Q: What does HSE give for defect chalcopyrite ZnGa2S4 (I-4)?
A: The calculated Eg (direct) is 3.50 eV.

Task: estimate the PBE0 result for Pb2Nb2O3(SeO3)4 (C2/c) (on the r2SCAN structure).
Answer: calculated Eg (direct) 4.62 eV

Q: What does HISS give for CaMg2Bi2 (P-3m1) (on the r2SCAN+rVV10 structure)?
A: The calculated Eg (direct) is 1.44 eV.

Q: What does mTASK give for zinc-blende GaAs (F-43m) (on the r2SCAN structure)?
A: The calculated Eg (direct) is 1.57 eV.
When it is measured, the band gap is 1.35 eV (direct).